First-principles data

Calculations on the lithium–silicon complex (Li_Al–Si_Al) in aluminum nitride (AlN) (0 charge state, S = 1/2, symmetry close to C1) with hybrid DFT (HSE06) yield a total spin population on the Al atoms of 0.00 electrons, a total spin population on the Li atoms of 0.02 electrons, a total spin population on the N atoms of 0.98 electrons and a total spin population on the Si atoms of 0.00 electrons.
With PBEsol on HSE06 geometries, we obtain for the aluminum–zinc complex (Al_Ga–Zn_Ga) in monoclinic gallium(III) oxide (net charge 0, electron spin 1/2, host Ga sites with 4 bonds to O averaging 1.84 Å and 6 averaging 2.00 Å, symmetry close to C1) a total spin population on the Al atoms of 0.00 electrons, a total spin population on the Ga atoms of -0.01 electrons, a total spin population on the O atoms of 1.00 electrons and a total spin population on the Zn atoms of 0.02 electrons.
Calculations on the aluminum–aluminum complex (Al_Hf–Al_Zr) in ordered Hf0.5Zr0.5O2 in #7 (polar orthorhombic phase, alternating Hf/Zr (001) layers, charge state -1, S = 1/2, approximately C1 symmetry) with hybrid DFT (HSE06) (remark: this charge is never the stable one) yield a total spin population on the Al atoms of -0.01 electrons, a total spin population on the Hf atoms of -0.01 electrons, a total spin population on the O atoms of 1.03 electrons and a total spin population on the Zr atoms of -0.01 electrons.
With r2SCAN on HSE06 geometries, we obtain for Ca on Al's site next to interstitial Cu in α-Al2O3 in R-3c (charge +1, spin 1/2, about C1 symmetry) a total spin population on the Al atoms of 0.00 electrons, a total spin population on the Ca atoms of 0.00 electrons, a total spin population on the Cu atoms of 0.63 electrons and a total spin population on the O atoms of 0.37 electrons.
With DD-PBE0 on HSE06 geometries, we obtain for Al on Hf's site next to Al on Hf's site in HfO2 in Pca21 (charge -1, spin 1/2, about C1 symmetry) (remark: this charge is never the stable one; the electron may be partly the host's own) a total spin population on the Al atoms of -0.01 electrons, a total spin population on the Hf atoms of -0.01 electrons and a total spin population on the O atoms of 1.02 electrons.
With r2SCAN on HSE06 geometries, we obtain for the aluminum–beryllium complex (Al_C–Be_C) in carbon (C) in #227 (net charge +1, S = 1 spin state, roughly trigonal (C_3v)) a total spin population on the Al atoms of 0.08 electrons, a total spin population on the Be atoms of 0.02 electrons and a total spin population on the C atoms of 1.91 electrons.
With r2SCAN on HSE06 geometries, we obtain for aluminum at the germanium position in hexagonal germania (0 charge state, S = 1/2, symmetry close to C1) (remark: HSE06, which gave the structure, may spread the hole too far) a total spin population on the Al atoms of -0.01 electrons, a total spin population on the Ge atoms of -0.02 electrons and a total spin population on the O atoms of 1.03 electrons.